DFT results

rutile TiO2 ((110) film strained 50% of the way to the lattice of SnO2, space group Ima2) was studied in DFT-PBEsol (remark: not checked against measurements; its symmetry isn't settled), where its lowest zone-centre optical mode frequency (24-atom cell, LO–TO splitting neglected) equals 5 cm^-1 and its frequency of the highest zone-center optical mode (24 atoms per cell, no LO/TO splitting) equals 808 cm^-1.

V_Si near the fully strained Si₀.₅Ge₀.₅/Si(001) heterointerface (3.4 Å into the Si from interface 1, at a site bonded to 4 Si, Fermi level at the VBM of Si0.5Ge0.5, against Si) was studied in HISS (remark: one site in one model; the defect moves or rebonds away from this site; not checked against measurements), where its ΔEf, charge state -1 equals 5.16 eV.

dissociative electron capture by gaseous CoH(CO) to form the CoH⁻ anion and neutral CO was studied in ωB97M-V//ωB97X-D3(BJ) (remark: not checked against measurements; a ground state's spin is unsure), where its 0 K thermochemical limit for the reaction equals 0.73 eV.

the reaction TaF* + H* → Ta* + HF* on N-terminated ε-TaN(10-11) was studied in harmonic transition-state theory on r2SCAN+rVV10//rev-vdW-DF2 (remark: the same calculation in rev-vdW-DF2 missed its lab check on barriers; freeing the products takes more than this barrier; a reactant or product has no intact minimum), where its log10 of the site-normalized forward rate constant in s⁻¹ at unit coverages, 200 °C equals -27.2, its log10 of the site-normalized forward rate constant in s⁻¹ at unit coverages, 300 °C equals -20.1 and its log10 of the site-normalized forward rate constant in s⁻¹ at unit coverages, 400 °C equals -15.0.

Within r2SCAN ΔSCF on r2SCAN+rVV10 geometries, a Mo atom (in a molecule with no bond to the surface; bonded to 4 N) of intact adsorbed Mo(NMe2)4 on amorphous SiO₂ surface with OH at an areal density of 4.1 nm⁻² (coverage 0.69 per nm²) (remark: not checked against measurements; one small patch, and a learned potential made the glass; the surface is metastable, as it has a lower form; at best metastable, as a reacted form is lower; less sure for a transition metal in a compound) is found to have a core-level Mo 3d5/2 binding-energy shift (relative to Mo bonded to 4 N in gaseous Mo(NMe2)4) of 0.68 eV, an initial-state part of the Mo 3d5/2 shift (relative to Mo bonded to 4 N in gaseous Mo(NMe2)4) of 1.28 eV and a final-state (screening) part of the Mo 3d5/2 shift (relative to Mo bonded to 4 N in gaseous Mo(NMe2)4) of -0.60 eV.

the conversion of CH₃C(O)OOH and GeH(GeH₃)₂(SiH₃) to CH₃COOH and GeH(GeH₃)(SiH₃)(OGeH₃) in an aqueous medium (undissociated molecules at 1 mol/L in pure water, no explicit solvent) was studied in ωB97M-V/SMD//B3LYP-D4 (remark: checked against only a few measurements), where its G(products) − G(reactants) at 25 °C equals -336.0 kJ mol⁻¹ and its electronic reaction energy ΔE equals -340.2 kJ mol⁻¹.

Within rev-vdW-DF2//r2SCAN+rVV10, the reaction HfCl4 → HfCl3* + Cl* at a full inhibitor layer of CF3COOH (bound by CF3COOH → C2O2F3* + ½ H2; 6.1 per nm²), less one molecule per cell, on clean copper (111) surface (1.48 nm² cell) (remark: not checked against measurements; the inhibitors move aside, over an unknown barrier) is found to have an energy of the adsorbed products relative to the separated reactants of -0.98 eV.

the reaction CHNH2* → CNH2* + H* on Ni/Si-terminated NiSi(010) (axes b < a < c) was studied in harmonic transition-state theory on r2SCAN+rVV10//rev-vdW-DF2 (remark: the same calculation in rev-vdW-DF2 missed its lab check on barriers), where its decadic logarithm of the forward rate coefficient in s⁻¹ at 200 °C equals 1.9, its decadic logarithm of the forward rate coefficient in s⁻¹ at 300 °C equals 4.1, its decadic logarithm of the forward rate coefficient in s⁻¹ at 400 °C equals 5.7 and its log10 of the reverse rate coefficient in s⁻¹ per surface site at 300 °C, for unit coverages of the reacting species equals 4.7.

pseudomorphic Co on bare cubic TaN(100) was studied in r2SCAN+rVV10 (remark: this method missed its lab check on wetting; depends on the slab's thickness, as the crystal is unstable; includes a change of the substrate itself; a soft, vacancy-free slab, unlike the real crystal; the slab's layers can slide, which moves energies by 0.2 eV; the reference is hcp Co, though this method puts fcc lower), where its formation energy per atom of monolayer 1 relative to the unstrained bulk metal (negative = wetting) equals 0.61 eV, its per-atom energy of added monolayer 2 with the unstrained bulk metal as zero equals -0.24 eV and its surface energy change Δγ at 1 ML, with the film metal referenced to its bulk equals 1.01 J/m2.

Within transition-state theory on ωB97M-V//r2SCAN+rVV10, the reaction In(CH3)3(g) → In(CH3)2* + CH3* (dissociative adsorption; In(CH3)2 goes to the N atom and CH3 to the Ga atom) at two bonded surface atoms (bare Ga and bare N) on bare GaN(112̄0) (1.14 nm² cell) (remark: r2SCAN+rVV10 missed its lab check on barriers; a lower path may exist) is found to have a log10 of the surface reaction rate constant in s⁻¹, starting from the adsorbed state, at 700 °C of 11.5, a log10 of the surface reaction rate constant in s⁻¹, starting from the adsorbed state, at 900 °C of 11.9 and a log10 of the surface reaction rate constant in s⁻¹, starting from the adsorbed state, at 1100 °C of 12.1.

fluorine at the coincidence-lattice interface of copper (111) with the (0001) face of β-phase Si₃N₄ (substituting for Cu 0.4 Å from the interface plane, one solute atom per 0.50 nm², matched at 9:1 surface cells, rotated by 0°, Si3N4 strained by -0.3% and -0.3%) was studied in DFT-r2SCAN (remark: not checked against measurements; an idealized interface, with no sites tried inside the Si3N4; the solute relaxes over 1 Å off that site), where its solute segregation energy, referenced to a substitutional site in bulk Cu (negative values favour segregation) equals -2.69 eV.

Within DFT-r2SCAN, an O atom (bonded to 3 In and 1 Zn; 3.07 Å from the defect) at an O vacancy holding two H (charge +2; as one H on metal and a hydroxyl; the missing O was bonded to 2 In and 2 Zn; nearest metals Zn at 1.7 Å, Zn at 1.9 Å, In at 2.9 Å, In at 3.4 Å and Ga at 3.5 Å) in amorphous InGaZnO4 (cooled at 270 K/ps) (remark: such values missed their lab check; a learned potential made the glass; includes a lasting rearrangement of the glass) is found to have a ¹⁷O NMR quadrupolar coupling parameter C_Q of -2.84 MHz and an asymmetry ηQ of the quadrupole coupling tensor of 0.41.